First-principles data

r²SCAN run on Mo interstitial in hydrogenated amorphous silicon carbonitride (a-SiCN:H, 21 at.% H), charge state 0, averaged over the lowest-energy site in each cell (remark: this method missed its lab check; the glass is a bond-switching model; the guest binds to a flaw of the glass in some cells) finished: nearest-neighbour distance from Mo = 1.86 Å